Simulation summary

| Compound | Symmetry | System | Theory | Remark | Result |
|---|---|---|---|---|---|
| ZrHf₂Se₄Te₂ | #156 | at 3 GPa | rev-vdW-DF2 | - | density of states within about 0.2 eV of the Fermi level 0.255 states/eV per atom |
| SnTe | #131 | on the lattice of PtTe | LDA | doubtful | density of states within about 0.2 eV of the Fermi level 0.464 states/eV per atom |
| TiNbTaC3 | Imm2 | - | mBEEF | - | density of states within about 0.2 eV of the Fermi level 0.299 states/eV per atom |
| Ir₅Nb | #65 | - | r2SCAN | - | density of states within about 0.2 eV of the Fermi level 0.567 states/eV per atom |
| TaTi3Mo4 | Pmmm | - | PBEsol | - | density of states within about 0.2 eV of the Fermi level 1.449 states/eV per atom; shear modulus (Hill average) 35.71 GPa; Young's modulus (Hill average) 101.1 GPa; Poisson's ratio (Hill average) 0.415; longitudinal speed of sound in a polycrystal 5.106 km/s; transverse speed of sound in a polycrystal 1.945 km/s |
| ScMnRhPt | F-43m | - | WC | - | density of states within about 0.2 eV of the Fermi level 0.471 states/eV per atom; mean Fermi velocity 4.359 10⁵ m/s; spin polarisation near the Fermi level -25.13 %; largest spin moment on one atom 3.909 μB |
| Nb₃B₄ | #71 | - | vdW-DF | - | density of states within about 0.2 eV of the Fermi level 0.316 states/eV per atom |
| Sn₃Te₄ | #166 | - | LDA | - | density of states within about 0.2 eV of the Fermi level 0.570 states/eV per atom |
| TaGe₂ | #180 | +2.25% shear strain between [0001] and [1-100] | PBEsol | - | density of states within about 0.2 eV of the Fermi level 0.371 states/eV per atom; energy relative to the unstrained cell 2.671 meV/atom; shear stress 2.403 GPa |
| Pt₂YCa | #123 | +0.75% uniaxial strain along [001] | PBEsol | - | density of states within about 0.2 eV of the Fermi level 0.427 states/eV per atom; energy relative to the unstrained cell 0.364 meV/atom; uniaxial stress, positive in tension 0.632 GPa |
| WPtNi2 | I-4m2 | - | PBEsol | - | density of states within about 0.2 eV of the Fermi level 0.660 states/eV per atom; mean Fermi velocity 3.136 10⁵ m/s; shear modulus (Hill average) 114.1 GPa; Young's modulus (Hill average) 302.9 GPa; elastic constant C11 370.2 GPa; elastic constant C12 266.6 GPa |
| IrRhAl4 | C2/m | - | LDA | - | density of states within about 0.2 eV of the Fermi level 0.226 states/eV per atom |
| BiAg₃ | #59 | on the lattice of Ag3Sb | r2SCAN-L | - | density of states within about 0.2 eV of the Fermi level 0.280 states/eV per atom |
| TaSe₂ | #166 | +3.38% shear strain between [1-100] and [11-20] | rVV10 | - | density of states within about 0.2 eV of the Fermi level 0.587 states/eV per atom; mean Fermi velocity 4.665 10⁵ m/s; energy relative to the unstrained cell 4.030 meV/atom; shear stress 1.598 GPa |
| AlIn | #59 | - | HSE06 | doubtful | density of states within about 0.2 eV of the Fermi level 0.355 states/eV per atom; mean Fermi velocity 10.91 10⁵ m/s |
| TaNbMo2P4 | Amm2 | - | r2SCAN | - | density of states within about 0.2 eV of the Fermi level 0.449 states/eV per atom |
| TaNb2W2Mo | Cmmm | - | r2SCAN+SOC | - | density of states within about 0.2 eV of the Fermi level 0.706 states/eV per atom |
| InNiTi | #194 | on the lattice of TiPtIn | LDA | - | density of states within about 0.2 eV of the Fermi level 0.822 states/eV per atom; largest spin moment on one atom 0.000 μB |
| NiAs-type SnAu | - | +2.4% biaxial strain in the (0001) plane | vdW-DF | - | density of states within about 0.2 eV of the Fermi level 0.404 states/eV per atom; mean Fermi velocity 10.11 10⁵ m/s; mean in-plane stress, positive in tension 1.956 GPa |
| SnScN | #187 | - | LDA (VWN) | - | density of states within about 0.2 eV of the Fermi level 0.279 states/eV per atom |
| SnIn₂Ag₂Sb | #115 | - | r2SCAN | - | density of states within about 0.2 eV of the Fermi level 0.361 states/eV per atom; Drude plasma energy (mean over directions) 6.399 eV; Drude plasma energy (in the basal plane) 6.427 eV; Drude plasma energy (along c) 6.344 eV; resistivity times mean free path, ρλ (mean over directions) 13.16 10⁻¹⁶ Ω m²; resistivity times mean free path, ρλ (in the basal plane) 13.01 10⁻¹⁶ Ω m² |
| GaPtSi | #216 | - | PBEsol | - | density of states within about 0.2 eV of the Fermi level 0.339 states/eV per atom; mean Fermi velocity 9.213 10⁵ m/s; shear modulus (Hill average) 23.71 GPa; Young's modulus (Hill average) 67.51 GPa; elastic constant C11 170.7 GPa; elastic constant C12 136.0 GPa |
| AlAu₂Mg | #225 | - | PBEsol | - | density of states within about 0.2 eV of the Fermi level 0.264 states/eV per atom; mean Fermi velocity 13.07 10⁵ m/s; shear modulus (Hill average) 29.59 GPa; Young's modulus (Hill average) 81.85 GPa; elastic constant C11 133.2 GPa; elastic constant C12 108.3 GPa |
| AlCu₂Ti | #99 | - | HSE06 | - | density of states within about 0.2 eV of the Fermi level 0.469 states/eV per atom; mean Fermi velocity 4.470 10⁵ m/s |